Simulation summary

* gas-phase dissociative attachment (e + SiH$_{2}$(NSi$_{2}$H$_{6}$) → NSi$_{2}$H$_{6}$ + SiH$_{2}$⁻): CCSD(T)//ωB97X-D3(BJ) (remark: not checked against measurements) thermodynamic threshold energy at 0 K 2.68 eV
* the gas-phase dissociative electron attachment e⁻ + EtOH → CH2CH2OH + H⁻, parent molecule: ethanol: PBE0-D3(BJ)//ωB97X-D3(BJ) (remark: not checked against measurements) thermodynamic threshold energy at 0 K 3.58 eV
* the gas-phase dissociative electron attachment e⁻ + InMe2(GeH3) → InMe2 + GeH3⁻: r2SCAN-D4//ωB97X-D3(BJ) (remark: not checked against measurements) thermodynamic threshold energy at 0 K 0.89 eV
* gas-phase dissociative ionization e⁻ + MoCl3(OEt) → MoCl3 + OEt⁺ (rearranged) + 2 e⁻: ωB97M-V//ωB97X-D3(BJ) (remark: not checked against measurements) thermodynamic threshold energy at 0 K 9.47 eV
* gas-phase electron–TiH$_{2}$ collision process yielding the TiH⁺ fragment ion, a neutral H atom and 2 free electrons: PBE0-D3(BJ)//ωB97X-D3(BJ) (remark: not checked against measurements) thermodynamic threshold energy at 0 K 9.24 eV
* gas-phase dissociative ionization e⁻ + Zn(NMe2)2 → Zn(NMe2) + NMe2⁺ + 2 e⁻: ωB97M-V//ωB97X-D3(BJ) (remark: not checked against measurements; a ground state's spin is unsure; the ion is taken intact, though it has a lower isomer) thermodynamic threshold energy at 0 K 11.79 eV
* gas-phase dissociative electron attachment e⁻ + PMe2(OSiMe3) → PMe2⁻ + OSiMe3: PBE0-D3(BJ)//ωB97X-D3(BJ) (remark: not checked against measurements) thermodynamic threshold energy at 0 K 3.63 eV
* the gas-phase dissociative ionization e⁻ + SiCl2(NCMe) → SiCl(NCMe) + Cl⁺ + 2 e⁻, NCMe: acetonitrile: PBE0-D3(BJ)//ωB97X-D3(BJ) (remark: not checked against measurements) thermodynamic threshold energy at 0 K 16.92 eV
* gas-phase dissociative ionization e⁻ + InPhCl2 → InCl2⁺ + Ph + 2 e⁻: B2GP-PLYP-D3(BJ)//ωB97X-D3(BJ) (remark: not checked against measurements) thermodynamic threshold energy at 0 K 11.31 eV
* gas-phase ion-pair formation e⁻ + NbO(OMe)2 → NbO(OMe)⁺ + OCH3⁻ + e⁻: r2SCAN-D4//ωB97X-D3(BJ) (remark: not checked against measurements) thermodynamic threshold energy at 0 K 10.27 eV
* gas-phase dissociative ionization e⁻ + HfCl(OMe) → Hf(OMe) + Cl⁺ + 2 e⁻: B2GP-PLYP-D3(BJ)//ωB97X-D3(BJ) (remark: not checked against measurements; the spin-orbit correction may lower a closed shell slightly too much) thermodynamic threshold energy at 0 K 18.17 eV
* gas-phase ion-pair formation e⁻ + Ru(EtCp)2 → Ru(EtCp)⁺ + EtCp⁻ + e⁻: ωB97M-V//ωB97X-D3(BJ) (remark: not checked against measurements) thermodynamic threshold energy at 0 K 9.77 eV
* the gas-phase dissociative ionization e⁻ + TeH → Te + H⁺ + 2 e⁻: ωB97M-V//ωB97X-D3(BJ) (remark: not checked against measurements) thermodynamic threshold energy at 0 K 16.19 eV
* ion-pair production in the gas phase (e + GeCl$_{2}$(CO) → GeCl(CO)⁺ + Cl⁻ + e): ωB97M-V//ωB97X-D3(BJ) (remark: not checked against measurements) thermodynamic threshold energy at 0 K 7.43 eV
* gas-phase electron-impact dissociative ionization e + GaCl(AsH$_{3}$) → GaCl⁺ + AsH$_{3}$ + 2e: CCSD(T)//ωB97X-D3(BJ) (remark: not checked against measurements) thermodynamic threshold energy at 0 K 10.02 eV
* gas-phase electron-impact dissociative ionization e + FeI(CO)$_{2}$ → FeI(CO)⁺ + CO + 2e: B2GP-PLYP-D3(BJ)//ωB97X-D3(BJ) (remark: not checked against measurements) thermodynamic threshold energy at 0 K 8.93 eV